First-principles data

formula, space group, case, theory, remark, result, measured
a free-standing (001) film of 6 cation layers cut from β (C2/m) Ga2O3, -, "indexed on a 12.2 × 3.0 × 5.8 Å cell, 2×1 cell, with 1 × (O added as a peroxide) on each face per 37 Å² cell", one-shot HSE06 on r2SCAN+rVV10 orbitals and geometries, not checked against measurements, "surface energy (mean of both faces, relative to the crystal and free O2 at 0 K) 1.50 J/m2; energy relative to the bulk β (C2/m) phase and free O2 at 0 K 290.7 meV per cation; energy change from the bare film (per O added as a peroxide, taking up O2, negative if favorable) 0.124 eV; change in ionisation energy from the bare film (from the bulk band edge, mean of both faces) -1.77 eV", -
"slab model of the monoclinic Hf0.5Zr0.5O2 (-111) surface (P21/c, free-standing, 5 cation layers)", -, "ordering: alternating Hf/Zr planes, biaxial strain: +1.5%, adsorbates: none", r2SCAN on r2SCAN+rVV10 geometries, not checked against measurements, "surface energy (mean of both faces, relative to the equally strained crystal) 1.25 J/m2; energy relative to the bulk monoclinic (P21/c) phase without strain 367.3 meV per cation; energy of the equally strained crystal that it was cut from relative to the bulk monoclinic (P21/c) phase without strain 12.5 meV per cation; magnitude of the difference between its faces' vacuum levels 0.01 eV", -
free-standing rutile (P42/mnm) TiO2(101) slab with 5 cation layers, -, nothing adsorbed on either face, HSE06 on r2SCAN+rVV10 geometries, not checked against measurements, surface energy (mean of both faces) 1.17 J/m2; magnitude of the difference between its faces' vacuum levels 0.01 eV, -
a free-standing (-101) film of 8 cation layers cut from monoclinic (P21/c) HfO2, -, with 2 H2O taken up on each face per 35 Å² cell, r2SCAN on r2SCAN+rVV10 geometries, the same calculation in r2SCAN+rVV10 missed its lab check, "surface energy (mean of both faces, relative to the crystal and free H2O at 0 K) 0.12 J/m2; energy change from the bare film (per H2O taken up, negative if favorable) -1.616 eV", -
Ta, Im-3m, "(750) surface, unreconstructed, vicinal to (110)", RPBE on rescaled PBEsol geometries, not checked against measurements, surface energy 2.32 J/m2, "Ta (bcc, Im-3m): mean surface energy = 2.9 J/m² (value for 0 K)"
"slab model of the monoclinic ZrO2 (-111) surface (P21/c, free-standing, 5 cation layers)", -, clean film held at +1.5% biaxial lattice strain, r2SCAN on r2SCAN+rVV10 geometries, not checked against measurements, "surface energy (mean of both faces, relative to the equally strained crystal) 1.20 J/m2; energy relative to the bulk monoclinic (P21/c) phase without strain 353.7 meV per cation; energy of the equally strained crystal that it was cut from relative to the bulk monoclinic (P21/c) phase without strain 11.7 meV per cation; magnitude of the difference between its faces' vacuum levels 0.00 eV", -
HfSi, "Pnma, No. 62", "(201) face, outer planes as cut: Si/Si/HfSi/Hf at depths of 0.0/0.3/0.9/1.5 Å, axes: 6.9 × 3.8 × 5.2 Å", optB88-vdW//rev-vdW-DF2, not checked against measurements, surface energy (at mid-range chemical potentials) 2.20 J/m2, -
TaSi2, "P6_422, No. 181", "(10-10) face, outer planes as cut: Ta2/Si/Si2/Ta at depths of 0.0/0.8/1.4/2.1 Å", rev-vdW-DF2, not checked against measurements, surface energy (at mid-range chemical potentials) 3.37 J/m2; surface energy (Si-poor limit) 3.23 J/m2; surface energy (Si-rich limit) 3.51 J/m2, -
"free-standing α-Al2O3(10-10) thin film (corundum, R-3c, 12 cation layers)", -, "indexed with a = 4.8 Å, b = 4.8 Å, c = 13.0 Å, coverage of 3 HF per 62 Å² on each surface", PBEsol on r2SCAN+rVV10 geometries, not checked against measurements, "surface energy (mean of both faces, relative to the crystal and free HF at 0 K) 0.47 J/m2; energy relative to the bulk α (corundum, R-3c) phase and free HF at 0 K 75.6 meV per cation; energy change from the bare film (per HF taken up, negative if favorable) -2.336 eV", -